Computed values

Q: What does HSE06 give for YInSc2Te2 in P4mm (remark: without LO-TO splitting)?
A: The highest phonon wavenumber at q = 0 (without LO–TO splitting) is 271 cm^-1.

Q: What does LDA give for Re3Ga in Fm-3m (using the Mn3Ga cell parameters) (remark: without LO-TO splitting)?
A: The highest phonon wavenumber at q = 0 (without LO–TO splitting) is 329 cm^-1.

Q: What does HSE06 give for ZrNbMoP3 in R3 (remark: without LO-TO splitting)?
A: The highest phonon wavenumber at q = 0 (without LO–TO splitting) is 400 cm^-1.

Q: What does PBEsol give for zinc-blende MgSe in F-43m (-2.25% biaxial strain in the (110) plane) (remark: without LO-TO splitting)?
A: The highest phonon wavenumber at q = 0 (without LO–TO splitting) is 282 cm^-1.

Task: estimate the PET-OMAD-S+D3(BJ) (machine-learned potential) result for Au2ZnSiS4 in Pmn21 (-3.6% biaxial strain in the (001) plane, other dimensions held) (remark: without LO-TO splitting).
Answer: highest phonon wavenumber at q = 0 (without LO–TO splitting) 567 cm^-1

Q: What does PBEsol give for CoWF6 in R-3 (using the MnWF6 cell parameters) (remark: without LO-TO splitting)?
A: The highest phonon wavenumber at q = 0 (without LO–TO splitting) is 590 cm^-1.

Task: estimate the r2SCAN+D3(BJ) result for SnBrI3 in P21 (at a pressure of 3 GPa) (remark: doubtful; without LO-TO splitting).
Answer: highest phonon wavenumber at q = 0 (without LO–TO splitting) 263 cm^-1

Q: What does HSE06 give for CsO4Br in F-43m (using the CsO4Cl cell parameters) (remark: doubtful: two programs disagree under PBEsol; without LO-TO splitting)?
A: The highest phonon wavenumber at q = 0 (without LO–TO splitting) is 910 cm^-1.

Q: What does r2SCAN give for Ni2InAuSn2 in P-4m2 (using the Cu2InAuSn2 cell parameters) (remark: without LO-TO splitting)?
A: The highest phonon wavenumber at q = 0 (without LO–TO splitting) is 178 cm^-1.

Task: estimate the HSE06 result for SrNi2Si2 in I4/mmm (remark: without LO-TO splitting).
Answer: highest phonon wavenumber at q = 0 (without LO–TO splitting) 348 cm^-1

Q: What does PBEsol give for Ca2STe in P4/mmm (remark: without LO-TO splitting)?
A: The highest phonon wavenumber at q = 0 (without LO–TO splitting) is 240 cm^-1.

Q: What does r2SCAN give for InGaPBi in P3m1 (remark: without LO-TO splitting)?
A: The highest phonon wavenumber at q = 0 (without LO–TO splitting) is 320 cm^-1.